Simulation summary

Formula	Symmetry	System	Functional	Remark	Result
ZnGa$_2$Se$_4$	P$\bar{4}$2m	-	HSE06 hybrid DFT	-	lowest optical phonon at the zone centre (negative if imaginary) 77.56 cm⁻¹
SnPbTi$_2$O$_6$	I4mm	-	r2SCAN meta-GGA	-	lattice thermal conductivity along the c axis at 300 K 2.261 W/(m K)
V3CuN	Pm-3m	-	HSE06 hybrid DFT	without LO-TO splitting	highest zone-center phonon 788 cm⁻¹
KAlTe$_2$	I$\bar{4}$2d	-	HSE06 hybrid DFT	-	calculated band gap 2.97 eV
Sr$_2$CaO$_3$	P$\bar{3}$m1	(0001) in-plane biaxial strain of +1%	QSGW	-	calculated smallest direct gap 6.938 eV
NbWMo4	Cmmm	-	HSE06 hybrid DFT	-	lowest optical phonon at the zone centre (negative if imaginary) 160.9 cm⁻¹
Cu$_3$TaSe$_3$Te	R3m	-	r2SCAN meta-GGA	-	hole mass (harmonic mean over directions) 0.546 m_e; highest zone-centre vibration of the computed cell 277.7 cm⁻¹
GaAl5P6	P-4m2	at 2 GPa	HSE06 hybrid DFT	-	calculated band gap 2.24 eV